First-principles data

compound	symmetry	system	method	remark	result
hafnia (HfO2)	Pca21, #29	Fe_i diffusion, path: the lowest for long-range travel along one line, charge +3	r2SCAN	a change of spin could lower the barrier; a rival form or path lies close; the supercell may bias an open shell's anisotropy; not checked against measurements	lowest principal value of the saddle's elastic dipole less the ground state's orientation average (positive if it expands the crystal) -14.9 eV; middle principal value of the saddle's elastic dipole less the ground state's orientation average (positive if it expands the crystal) -6.8 eV; highest principal value of the saddle's elastic dipole less the ground state's orientation average (positive if it expands the crystal) 10.8 eV
elementary step SiClI3* → SiI3* + Cl* at the Ni/Si-terminated (111) surface of NiSi	-	-	rev-vdW-DF2	not checked against measurements	reaction energy (each species adsorbed separately) -1.77 eV
H/Si(001)-(2×1), H-covered everywhere but the reaction site	-	reaction H* + Br* → HBr(g) (recombinative desorption) at the two atoms of one dimer (Si-H and Ge-Br), periodic surface cell, 2.36 nm²	HSE06-D3(BJ)//r2SCAN+rVV10	r2SCAN+rVV10 missed its lab check on barriers; the saddle may be that of another motion	activation barrier 2.45 eV; reverse barrier (from the adsorbed products) 0.02 eV; overall barrier (largest rise from any state to a later one, desorption included) 2.71 eV
the gas-phase dissociation ZrCl3Br⁺ → ZrCl2Br⁺ + Cl	-	-	ωB97M-V//ωB97X-D3(BJ)	not checked against measurements	dissociation energy at 0 K 1.91 eV
α-aluminum oxide	R-3c, #167	Ga_Al defect, net magnetization 1 μB (q = +1), 0 μB (q = 0)	DD-r2SCAN	-	mass-weighted displacement ΔQ between the charge states (+1/0) 2.05 amu^½ Å; largest displacement of an atom between the charge states (+1/0) 0.19 Å
α-Si3N4	P31c	Sr on Si's site, on the 6c site with 4 N neighbours at a mean 1.74 Å	r2SCAN with HSE06 band edges + a polaron self-interaction correction	a charge may not be stable; the host's gap may be too narrow	transition level above valence band (-1/-2) 3.17 eV; transition level below conduction band (-1/-2) 2.96 eV
single Ir adatom on α-cristobalite SiO2(101) with 4.9 NH2 per nm²	-	before reaction with the surface	HSE06+D3(BJ)//r2SCAN+rVV10	the same calculation in r2SCAN+rVV10 missed its lab check; the surface is metastable, as it has a lower form	binding energy against the free atom (positive if bound) 2.88 eV
CuAu-I ordered InGaAs2	P-4m2	C on As's site, In and Ga in alternate (001) planes (the real alloy is mostly random), charge -1, C2v symmetry, local vibrational mode: the 3rd highest of 3	HSE06 at r2SCAN's lattice	-	harmonic wavenumber (64-site cell, one k-point) 514 cm-1
an O vacancy with added H near the interface of amorphous Al2O3 on amorphous In3GaZn2O8	-	2.6 Å into the amorphous In3GaZn2O8 from interface 1	HSE06	one site in one model; the passivant doesn't stay bonded at the defect; its depth differs with its charge	net spin moment (charge state +3) 0.00 μB; length of the H atom's shortest bond, to O (charge state +3) 0.998 Å; intrinsic atomic orbital (IAO) charge of the H atom (charge state +3) 0.38 e
a parallel bilayer of PtSe2 sliding from AbC AbC to AbC BcA stacking	-	sites lettered from the bottom, anions in capitals	r2SCAN+rVV10	not checked against measurements	interlayer binding energy (in AbC AbC stacking) 20.04 meV/Å²; sliding barrier (out of AbC AbC stacking) 31.52 meV per unit cell; sliding barrier per area (out of AbC AbC stacking) 2.677 meV/Å²; sliding barrier (out of AbC BcA stacking) 13.49 meV per unit cell; peak interlayer shear stress (out of AbC AbC stacking) 645 MPa
splitting of Mo(C6H6)(CO)3* into co-products Mo(CO)3* and C6H6* on the (110) face of molybdenum	-	-	rev-vdW-DF2	this method puts whole depositions too far uphill	reaction energy (each species adsorbed separately) -0.71 eV
(-201) twin boundary in monoclinic ZrO2	-	-	r2SCAN	not checked against measurements	grain boundary energy 1.466 J/m²; excess volume per area 0.55 Å
tantalum (Ta)	Im-3m, #229	Pb_Ta defect	r2SCAN	-	relaxation volume (216-site supercell) 5.4 Å³; distance from the defect atom to the nearest Ta atom 2.97 Å; Bader charge of the Pb defect atom -0.90 e
the gas-phase dissociative ionization e⁻ + HfEtCl → HfCl⁺ + C2H5 + 2 e⁻	-	-	PBE0-D3(BJ)//ωB97X-D3(BJ)	not checked against measurements; the spin-orbit correction may lower a closed shell slightly too much	thermochemical threshold energy at 0 K 9.77 eV
aqueous Si-N scission with HF2⁻ as the etching species (Si(CH3)(OH)2-NHSiH3 cluster for SiCN)	-	1 M etchant, 3 more waters treated explicitly, associative channel	ωB97M-V/SMD//B3LYP-D4	this method missed its lab check; ωB97M-V's Si-N barriers are far below those from measured etch rates	Gibbs energy barrier at 25 °C (largest rise from the reactants or any minimum reached first) 63.0 kJ/mol; log10 of the Eyring rate per bond in s⁻¹ (25 °C, 1 mol/L of etchant) 1.7; log10 of the second-order Eyring rate constant per bond in L mol⁻¹ s⁻¹ (25 °C, dilute limit) 1.7
clean Ru(10-10) surface	-	reaction HfCl4 → HfCl3* + Cl*, in-plane cell area 0.92 nm², pressure of the gas 10 Pa	transition-state theory on optB88-vdW//r2SCAN+rVV10	r2SCAN+rVV10 missed its lab check on sticking probabilities; its electronic state is in doubt; r2SCAN+rVV10's magnetism here may be an artefact; the product can fall back, so it assumes a further step that takes 1 s	log10 of the net rate per site in s⁻¹, ignoring competing reactions (150 °C) -1.5; log10 of the net rate per site in s⁻¹, ignoring competing reactions (250 °C) -1.1; log10 of the net rate per site in s⁻¹, ignoring competing reactions (350 °C) -0.8; log10 of the net rate per site in s⁻¹, ignoring competing reactions (450 °C) -0.6
N_O in a-InGaZnO4 (cooling rate 270 K/ps)	-	O site, first shell in the undefected cell: 2 Ga at 1.90, 2.04 Å + 2 In at 2.12, 2.30 Å	r2SCAN	a learned potential made the glass; not checked against measurements, and a related check on crystals missed; a single hole may be bound too weakly; one site in one model	effective correlation energy U -0.41 eV
lead(II) sulfide (PbS)	Fm-3m, #225	glide on (111) with slip vector 1/2[1-10]	HSE06 on r2SCAN geometries	not checked against measurements; the crystal is soft or unstable, so it depends on the cell's height	unstable stacking fault energy (relaxed only along the normal) 489 mJ/m²
gas-phase dissociative electron attachment e⁻ + SeH(tBu) → Se(tBu)⁻ + H	-	-	PBE0-D3(BJ)//ωB97X-D3(BJ)	not checked against measurements	thermochemical threshold energy at 0 K 1.33 eV
the reaction Mo(N(CH3)2)(NH3)* → Mo(N(CH3)2)(NH2)* + H* on Mo/N-terminated β-Mo2N(001)	-	-	rev-vdW-DF2	this method puts whole depositions too far uphill	reaction energy (each species adsorbed separately) -1.08 eV
Si(110):H (1 H per top Si)	-	etch step Cl2(g) → Cl (on a further H) + Cl (on the site's own Si and its neighbour Si), with the surface's Si-Si (the named bond) and Si-H parted, which frees HCl (the first reaction of Cl2 near the Si-Si chain bond of (*Si)(*SiH)SiCl2; once the site has reacted with 1 HCl), supercell cross-section 1.25 nm²	r2SCAN+rVV10	-	zero-point correction to the activation barrier (from the adsorbed state) -0.02 eV; zero-point correction to the transition-state energy (relative to the separated reactants) 0.00 eV; zero-point correction to the adsorption energy before reaction 0.02 eV; zero-point correction to the reaction energy (from the separated reactants to the product) 0.06 eV
wurtzite Al0.75Sc0.25N with La on 8.33% of the cation sites	-	(0001) film at +1% biaxial strain, one quasi-random Al32Sc12La4N48 cell, lowest unconstrained path found for polarization reversal in 48 formula units	HSE06 on r2SCAN+rVV10 geometries	not checked against measurements	switching barrier 52.8 meV per formula unit
the gas-phase dissociative ionization e⁻ + NbF4Cl → NbF4⁺ + Cl + 2 e⁻	-	-	PBE0-D3(BJ)//ωB97X-D3(BJ)	not checked against measurements	thermochemical threshold energy at 0 K 11.78 eV
fcc Cu(111) / Al3-terminated C15 Al2La(111) junction	-	bottom layer named first, 16:3 surface-cell coincidence, residual strain ≤ 0.8%, close-packed rows at 30° to those of the preceding crystal	PBEsol	the same calculation in r2SCAN missed its lab check; an idealized interface; a lower structure may exist	work of adhesion (between the lower Cu and the upper Al2La) 2.65 J/m²
gas-phase dissociative electron attachment e⁻ + InMeI2 → InI2 + CH3⁻	-	-	PBE0-D3(BJ)//ωB97X-D3(BJ)	not checked against measurements	thermochemical threshold energy at 0 K 2.48 eV
rutile tin dioxide	-	In_Sn defect	r2SCAN	-	distance from the In atom to its nearest neighbour, O (charge 0) 2.09 Å; displacement of the In atom from the lattice site (charge 0) 0.12 Å; distance from the In atom to its nearest neighbour, O (charge -1) 2.11 Å; displacement of the In atom from the lattice site (charge -1) 0.00 Å
Si-terminated fluorite-type NiSi2(111) with one Ta adatom per surface cell	-	surface termination: first layer 0.78 Å above second layer ((Ni)), surface unit cell area 151 Å²	LAK + Boltzmann transport	the same calculation in r2SCAN missed its lab check on pure metals	diffuseness 1 - p of electron scattering (share of drift momentum lost, 0 if specular) 0.636; added resistivity times thickness per surface of a thick film 19.92 μΩ cm nm; diffuse-scattering cross-section per defect 18.9 Å²; rise in resistivity times thickness over the clean surface's, scaled to one defect per nm² 5.92 μΩ cm nm
disilicon dinitride oxide (Si2N2O)	Cmc21, #36	(B_Si + F_O) complex, charge 0, atom: B with 3 N at 1.48 to 1.49 Å, part of the defect	PBEsol ΔSCF on r2SCAN geometries	such values missed their lab check, which had only other elements	core-level B 1s binding-energy shift (relative to B on Si's site at charge -1) 0.23 eV
SiC	P63mc	interstitial Cu at the single Shockley stacking fault (3,1) on (0001), 4H polytype, Zhdanov numbers counted towards the Si face, charge +1, relative to its lowest site in the bulk on the polar fault's lower-energy side	HSE06 on r2SCAN geometries (VASP)	not checked against measurements; uncertain by about 0.005 eV from the potential step across the fault	site energy (2.2 Å from the fault's middle towards the anion face, beside 4 C) 0.014 eV
H-covered AlN(0001)-(2×2) surface with N adatoms	-	reaction NH2(g) + H* → NH3(g) (abstraction by a radical) at a surface N adatom, periodic surface cell, 1.00 nm²	HSE06-D3(BJ)//r2SCAN+rVV10	not checked against measurements	reaction energy (from the separated reactants to the separated products) 0.32 eV
CCl4 on an otherwise clean Cu(111) surface	-	coverage 1.14 per nm², reacted: split into CCl2 (on Cu) and 2 × Cl (on Cu), 2 C-Cl bonds opened	r2SCAN+rVV10	this method missed its lab check; other products may be lower	reactive adsorption energy from the gas (negative if exothermic) -1.85 eV
gas-phase reaction TiEt(OMe)3 → TiEt(OMe)2 + OMe	-	-	ωB97M(2)//PBE0-D3(BJ)	not checked against measurements	bond dissociation enthalpy at 298 K 432.0 kJ/mol